Calculated properties

compound	symmetry	functional	shear modulus [GPa]	Young's modulus [GPa]	Poisson ratio	density [g/cm³]	hydrostatic bulk modulus [GPa]	universal anisotropy index
RhCrAsO6	P-31c, No. 163	r²SCAN+U	127	322	0.27	6.24	229	0.34
SrV2O9P2	Pnma, No. 62	r²SCAN+U	45.2	118	0.30	3.73	91.8	1.4